ZrAl2Ga [I4/mmm] / MS1 / E_form: -0.5 eV/atom